Computed values

| compound | space group | case | theory | remark | result |
|---|---|---|---|---|---|
| w-AlN | - | nitrogen on the aluminum site, charge +3, Cs symmetry, local vibrational mode: the highest of 2, mainly a stretch of N-N | HSE06 at r2SCAN's lattice | - | harmonic wavenumber 1226 cm-1 |
| Si(100)-(2×1):H with one H bonded to each Si of every dimer | - | band of the rock of CH3 bonded to C (the lower in wavenumber of 2 such; 2 modes per cell) at the reacting site after the step Si-H* + Hf(MeCp)2Me(OMe) → Si-Hf(MeCp)2(OMe)* + CH4, lateral cell size 1.2 nm² | rev-vdW-DF2 | the product may have lower forms | harmonic wavenumber (intensity-weighted mean) 964 cm-1 |
| α-cristobalite SiO2(101) with a single-silanol density of 4.9 nm⁻² | - | band of the Si-O stretch of OH bonded to Si (the higher in wavenumber of 2 such; one mode per cell) at the reacting site before the step Zn-O-H* + Hf(NMe2)4 → Zn-O-Hf(NMe2)3* + HNMe2 (earlier: ZnMe2 binds at O-H and loses Me as CH4, then H2O replaces the grafted group's Me with OH, releasing CH4), lateral cell size 1.6 nm² | rev-vdW-DF2 | such values missed their lab check in r2SCAN+rVV10 | harmonic wavenumber 948 cm-1 |
| β-Si3N4(0001) with 6.0 NH2 and 6.0 NH per nm² | - | band of the Si-C stretch of CH3 bonded to Si (mixed with the symmetric Si-N stretch of NH bonded to two Si; one mode per cell) at the reacting site after the step N-H* + SiMe3Cl → N-SiMe3* + HCl, 1.5 nm² cell | rev-vdW-DF2 | such values missed their lab check in r2SCAN+rVV10; the product may have lower forms; less sure, as it couples to atoms that were held | harmonic wavenumber 692 cm-1 |
| HfO2(-111) (monoclinic, hydroxylated, terminal OH 2.3/nm², bridging OH 2.3/nm²) | - | band of the symmetric N-C stretch of CH3 bonded to N (one mode per cell) at the reacting site after the step O-H* + SiMe2(NMe2)2 → O-SiMe2(NMe2)* + HNMe2, lateral cell size 1.3 nm² | rev-vdW-DF2 | such values missed their lab check in r2SCAN+rVV10; the product may have lower forms | harmonic wavenumber 885 cm-1 |
| ordered Hf0.5Zr0.5O2 | #7 | pair made of a carbon atom occupying an oxygen lattice site and a strontium atom occupying a hafnium lattice site, polar orthorhombic phase, Hf and Zr in alternate (001) planes, charge 0, at a 3-fold site of O, C1 symmetry, local vibrational mode: the only one | RPBE at r2SCAN's lattice | its lab check passed, but had no case like this; the structure may be metastable in r2SCAN | harmonic wavenumber 926 cm-1 |
| hexagonal GaN | - | pair made of a beryllium atom occupying a gallium lattice site and a nitrogen vacancy, charge +2, Cs symmetry, local vibrational mode: the highest of 5 | PBEsol at r2SCAN's lattice | - | harmonic wavenumber 802 cm-1 |
| hexagonal La2O3 | - | pair made of an aluminum atom occupying a lanthanum lattice site and interstitial hydrogen, charge +1, C1 but nearly Cs symmetry, local vibrational mode: the 3rd highest of 7, shared by the defect's Al and H | r2SCAN | its lab check passed, but had no case like this | harmonic wavenumber 690 cm-1; harmonic wavenumber (D in place of the defect's H) 673 cm-1; harmonic wavenumber (¹⁸O in place of ¹⁶O at an O 1.79 Å from the defect's Al) 685 cm-1 |
| amorphous InGaZnO4 slab bearing 6.9 OH per square nanometer of surface | - | band of the torsion of OH bonded to Ga (one mode per cell) at the reacting site after the step O-HfCl3* + H2O → O-HfCl2(OH)* + HCl (earlier: HfCl4 binds at O-H and loses Cl as HCl), lateral cell size 1.2 nm² | r2SCAN+rVV10 | such values missed their lab check in r2SCAN+rVV10; one small patch, and a learned potential made the glass; other bonds also changed, which the equation doesn't show; the product may have lower forms | harmonic wavenumber 475 cm-1; harmonic wavenumber with D in place of H 347 cm-1 |
| Mo(110) with O occupying threefold hollows at half-monolayer coverage, (2×1) | - | band of the symmetric C-H stretch of CH3 bonded to Si (3 modes per cell) at the reacting site after the step SiMe3(NMe2) → SiMe3* + NMe2*, lateral cell size 1.1 nm² | r2SCAN+rVV10 | such values missed their lab check in r2SCAN+rVV10; the product may have lower forms | harmonic wavenumber (intensity-weighted mean) 3010 cm-1; anharmonic wavenumber (Morse estimate) 2880 cm-1; harmonic wavenumber with D in place of H 2163 cm-1 |
| bare (0001)-oriented Ru | - | band of the C-H stretch of CH3 bonded to Ru and Si (the lower in wavenumber of 2 such; 2 modes per cell) at the reacting site after the step SiHMe3 → SiMe3* + H*, lateral cell size 1.0 nm² | PBEsol | such values missed their lab check in r2SCAN+rVV10; the product may have lower forms | harmonic wavenumber (intensity-weighted mean) 2364 cm-1 |